First-principles data

r2SCAN+D3(BJ)-ATM gives the TiPd₃Zn₂(101) surface [#123] (11.0 Å film) a DOS within ~0.2 eV of EF of 0.461 states/eV per atom, a degree of spin polarisation around EF of 23.33 % and a max. atomic spin moment ms of 0.892 μ_B.
DFT-PBEsol predicts that the YRhGe(110) surface [#62] (5.4 Å film) has a DOS within ~0.2 eV of EF of 0.623 states/eV per atom.
DFT-PBEsol gives Sn₃Si₆C [#44] a DOS within ~0.2 eV of EF of 0.131 states/eV per atom.
DFT-PBEsol gives the HfZr₂Ga₂(100) surface [#127] (10.8 Å film) a DOS within ~0.2 eV of EF of 1.219 states/eV per atom.
DFT (LDA) gives the Mg₄PdAl(100) surface [#97] (13.4 Å film) a DOS within ~0.2 eV of EF of 0.440 states/eV per atom.
r2SCAN+SOC predicts that Pd₄Cu₃Sn₂ [#12] has a DOS within ~0.2 eV of EF of 0.280 states/eV per atom.
DFT-PBEsol predicts that the (100) surface of YCu4Zn2 [I4/mmm] (9.5 Å film) (remark: doubtful) has a DOS within ~0.2 eV of EF of 0.404 states/eV per atom.
DFT-HSE06 gives the TaSi(001) surface [#198] (10.0 Å film) a DOS within ~0.2 eV of EF of 0.263 states/eV per atom.